Q: What does r2SCAN+rVV10 give for C6H11BrN2O [P-1]?
A: The incompressibility is 13 GPa.